Simulation summary

| compound | symmetry | case | functional | remark | result |
|---|---|---|---|---|---|
| HfZrSn2S8 | C2/m, #12 | Se atom occupying a S lattice site (Se_{S}) (next to 1 Hf, 1 Sn and 1 Zr), 1 out of 16 | PBEsol | - | substitution energy 0.28 eV |
| Mg3MnO4 | I4/mmm, #139 | (100) facet, d_slab = 4.3 Å | PBEsol | not the ground state | electron affinity χ 2.33 eV |
| Bi (elemental bismuth) | P6_3/mmc, #194 | neutral interstitial Bi (Bi_{i}), supercell size: 32 atoms | PBEsol | - | density of electronic states g(E) within roughly 0.4 eV on either side of the Fermi level 0.408 states/eV per atom |
| Sc2Ga3AlN6 | C2/m, #12 | - | PBEsol | - | incompressibility 222 GPa |
| Lu2TiO5 | Cmcm | (001) surface, 10.3 Å film | PBEsol | - | ionization potential 4.47 eV |
| Sc2C3N6 | R32, #155 | - | HSE06+BSE | - | binding energy of the first direct exciton 0.561 eV; lowest optically allowed excitonic transition energy 3.648 eV; real part of the complex refractive index at 589 nm with excitonic effects 2.360 |
| SnTe2 (tin ditelluride) | P6_3mc, #186 | Al atom occupying a Sn lattice site (Al_{Sn}), 1 out of 8 | rVV10 | - | density of electronic states g(E) within roughly 0.4 eV on either side of the Fermi level 0.655 states/eV per atom |
| SrY2Te4 | Cmcm, #63 | (110) facet, d_slab = 8.3 Å | HSE12 | - | ionization potential 5.90 eV |
| CaRhBi | Pnma, #62 | - | HSE06 | - | density of electronic states g(E) within roughly 0.4 eV on either side of the Fermi level 0.453 states/eV per atom |
| NbRuP | Pnma, #62 | (010) facet, d_slab = 3.7 Å | PBEsol | - | specific surface energy 2.66 J/m^2 |
| Rb3KSn2I12 | P1, #1 | - | MACE-MPA-0 (machine-learned potential) | - | E_form -1.04 eV atom⁻¹ |
| La2AsTe | Pmmn, #59 | - | PET-OMAD-S (machine-learned potential) | - | volume 30.8 Å^3/atom |
| CaLa6Te8 | I4/mmm, #139 | neutral H at an interstitial site (H_{i}), supercell size: 30 atoms | r2SCAN | - | maximum change in position of a host atom 0.331 Å |
| TaMo3S7Se | P3m1, #156 | P atom occupying a S lattice site (P_{S}) (site 3 of 7), 1 out of 28 | MACE-MPA-0 (machine-learned potential) | doubtful: it includes the strain energy of another functional's geometry | substitution energy 1.50 eV |
| roquesite (copper indium disulfide) | - | Fe atom occupying an In lattice site (Fe_{In}), 1 out of 8 | SOGGA11 | doubtful: it includes the strain energy of another functional's geometry | substitution energy 0.56 eV |
| Ti5In2Bi | I4/mmm, #139 | - | PBEsol | - | density of electronic states g(E) within roughly 0.4 eV on either side of the Fermi level 0.986 states/eV per atom |